Computed values

formula, space group, system, functional, lowest ω_opt(Γ) (< 0 if imaginary) [cm⁻¹]
CuCrOS, "Pm, monoclinic", -, PBEsol, 53.90
wurtzite AlN, P63mc, -1.6% biaxial strain in the (0001) plane, SevenNet-l3i5 (machine-learned potential), 230.5